Calculations on CdAlSbS [R3m] with r²SCAN+rVV10 yield a density of 4.51 g/cm³, an energy above competing phases of 36 meV/atom and a cohesive energy of 3.29 eV/atom.
Calculations on TaCo₄Be₃ [P4/mmm] with r2SCAN meta-GGA yield a density of 9.21 g/cm³, an energy above competing phases of 9 meV/atom, a cohesive energy of 4.98 eV/atom and a states at Fermi level of 0.27 per eV per atom.